We ran DFT-HSE06 on rhombohedral CsGeCl3 (R3m) (carriers: holes) and found that its hole mass in HSE06, in the lightest direction is 0.23 mₑ, its hole mass in HSE06, in the heaviest direction is 0.26 mₑ, its assured density-of-states mass of the holes in HSE06 is 0.24 mₑ, its complexity factor of the holes in HSE06 is 1.0, its assured complexity factor of the holes in HSE06 is 1.0 and its least vertical distance from the holes' band to the next, near its edge, in HSE06 is 2.95 eV.
When Lu₂Sn₂O₇ (Fd3̄m) (carriers: holes) is calculated with DFT-HSE06, the hole mass in HSE06, in the lightest direction is 2.10 mₑ, the hole mass in HSE06, in the heaviest direction is 2.10 mₑ, the density-of-states mass of the holes in HSE06 is 2.71 mₑ, the assured density-of-states mass of the holes in HSE06 is 2.71 mₑ, the complexity factor of the holes in HSE06 is 1.5 and the assured complexity factor of the holes in HSE06 is 1.5.
We ran DFT-HSE06 on Ge3SiO8 (Cmmm) (carriers: holes) and found that its hole mass in HSE06, in the lightest direction is 1.18 mₑ, its hole mass in HSE06, in the heaviest direction is 1.85 mₑ, its assured density-of-states mass of the holes in HSE06 is 1.33 mₑ, its complexity factor of the holes in HSE06 is 1.0, its assured complexity factor of the holes in HSE06 is 1.0 and its least vertical distance from the holes' band to the next, near its edge, in HSE06 is 0.68 eV.
We ran DFT-HSE06 on HgIn₂O₄ (Fd3̄m) (carriers: holes) and found that its hole mass in HSE06, in the lightest direction is 4.57 mₑ, its hole mass in HSE06, in the heaviest direction is 4.57 mₑ, its assured density-of-states mass of the holes in HSE06 is 9.46 mₑ, its complexity factor of the holes in HSE06 is 4.0, its assured complexity factor of the holes in HSE06 is 3.7 and its least vertical distance from the holes' band to the next, near its edge, in HSE06 is 0.00 eV.
When SrPb₂SeS₂ (Immm) (carriers: holes) is calculated with DFT-HSE06, the hole mass in HSE06, in the lightest direction is 0.24 mₑ, the hole mass in HSE06, in the heaviest direction is 0.39 mₑ, the assured density-of-states mass of the holes in HSE06 is 0.41 mₑ, the complexity factor of the holes in HSE06 is 3.0, the assured complexity factor of the holes in HSE06 is 1.8 and the least vertical distance from the holes' band to the next, near its edge, in HSE06 is 0.88 eV.
When CdRe₂O₈ (P3̄m1) (carriers: holes) is calculated with DFT-HSE06, the hole mass in HSE06, in the lightest direction is 3.93 mₑ, the hole mass in HSE06, in the heaviest direction is 4.18 mₑ, the assured density-of-states mass of the holes in HSE06 is 9.73 mₑ, the complexity factor of the holes in HSE06 is 6.0, the assured complexity factor of the holes in HSE06 is 4.2 and the least vertical distance from the holes' band to the next, near its edge, in HSE06 is 0.00 eV.
We ran DFT-HSE06 on NaY2Mg2AsS4 (C2/m) (carriers: holes) and found that its hole mass in HSE06, in the lightest direction is 0.18 mₑ, its hole mass in HSE06, in the heaviest direction is 4.52 mₑ, its assured density-of-states mass of the holes in HSE06 is 0.98 mₑ, its complexity factor of the holes in HSE06 is 2.9, its assured complexity factor of the holes in HSE06 is 2.9 and its least vertical distance from the holes' band to the next, near its edge, in HSE06 is 0.67 eV.
When FeGa₃As₄ (P4̄m2) (carriers: holes) is calculated with DFT-HSE06 (remark: without spin-orbit coupling), the hole mass in HSE06, in the lightest direction is 1.28 mₑ, the hole mass in HSE06, in the heaviest direction is 1.85 mₑ, the assured density-of-states mass of the holes in HSE06 is 3.43 mₑ, the complexity factor of the holes in HSE06 is 4.1, the assured complexity factor of the holes in HSE06 is 3.2 and the least vertical distance from the holes' band to the next, near its edge, in HSE06 is 0.00 eV.
When gamma-GeSe (carriers: holes) is calculated with DFT-HSE06, the hole mass in HSE06, in the lightest direction is 0.34 mₑ, the hole mass in HSE06, in the heaviest direction is 0.64 mₑ, the assured density-of-states mass of the holes in HSE06 is 0.78 mₑ, the complexity factor of the holes in HSE06 is 2.0, the assured complexity factor of the holes in HSE06 is 2.0 and the least vertical distance from the holes' band to the next, near its edge, in HSE06 is 0.68 eV.
When ZnGaAsS (Pmm2) (carriers: holes) is calculated with DFT-HSE06, the hole mass in HSE06, in the lightest direction is 0.10 mₑ, the assured density-of-states mass of the holes in HSE06 is 0.57 mₑ, the complexity factor of the holes in HSE06 is 3.5, the assured complexity factor of the holes in HSE06 is 3.5 and the least vertical distance from the holes' band to the next, near its edge, in HSE06 is 0.35 eV.
When LiMg₂Sc₂AsS₄ (C2/m) (carriers: holes) is calculated with DFT-HSE06, the hole mass in HSE06, in the lightest direction is 0.19 mₑ, the hole mass in HSE06, in the heaviest direction is 5.19 mₑ, the assured density-of-states mass of the holes in HSE06 is 0.86 mₑ, the complexity factor of the holes in HSE06 is 2.7, the assured complexity factor of the holes in HSE06 is 2.7 and the least vertical distance from the holes' band to the next, near its edge, in HSE06 is 0.91 eV.